When P incorporated on the O sublattice in rhombohedral barium titanate (No. 160) is calculated with DD-RSH-CAM (remark: this charge state isn't settled), the nearest-neighbor P-Ti distance (charge state -1) is 2.24 Å and the P displacement from the ideal lattice site, charge state -1 is 0.07 Å.